{"formula": "tetragonal FeRh₂S₄", "sg": "I4₁/amd", "case": "point defect Cl_S, 1 in 16", "xc": "r²SCAN", "N(E) within ~0.4 eV of E_F [states/eV per atom]": 0.579, "spin polarisation of the electronic states near the Fermi level [%]": -11.20, "total spin moment per cell [μ_B]": 7.63, "maximum local spin moment [μ_B]": 2.498}
{"formula": "tetragonal BaMnCoP₂", "sg": "I4̄m2", "case": "(100) surface, 3.8 Å film", "xc": "HSE", "net spin moment [μB per atom]": 1.20}
{"formula": "orthorhombic YZn₂Ge₂", "sg": "Cmcm", "case": "(001) surface, 4.0 Å film", "xc": "GGA-PBEsol", "⟨d_NN⟩ [angstrom]": 2.515, "slab thickness d between the centres of the outermost atoms [angstrom]": 3.458, "min. internuclear distance [angstrom]": 2.410}
{"formula": "trigonal InAl₄BAs₆", "sg": "P3m1", "case": "point defect Ti_In, 1 in 4", "xc": "HSE", "remark": "doubtful: the k-mesh, or the interpolation on it, may be too coarse", "total spin moment per cell [μ_B]": 0.500, "maximum local spin moment [μ_B]": 0.533}
{"formula": "rhombohedral Ba₂Pd₆AuB", "sg": "R3̄m", "case": "neutral point defect V_B, 40-atom cell, from the pure elements", "xc": "HSE", "remark": "doubtful: it includes the strain energy of another functional's geometry", "defect formation energy [eV]": 1.61}
{"formula": "orthorhombic Rb₂WClI₂Br₃", "sg": "Fmm2", "xc": "r²SCAN", "remark": "doubtful: the cell and its end members may not have kept one structure", "mixing energy relative to Rb₂WClBr₅ and Rb₂WClI₅ in the I4mm structure [meV/atom]": 3.602}
{"formula": "monoclinic Mg₁₁YCu", "sg": "C2/m", "case": "neutral point defect Y_Cu, 52-atom cell, from the pure elements", "xc": "PET-OMAD-S (machine-learned potential)", "defect formation energy [eV]": 1.21}
{"formula": "rhombohedral Y₄Ag₃Ga", "sg": "R3̄m", "case": "neutral point defect Ag_Y (next to 5 Ag and 3 Ga), 32-atom cell, from the pure elements", "xc": "MACE-MPA-0 (machine-learned potential)", "defect formation energy [eV]": 0.95}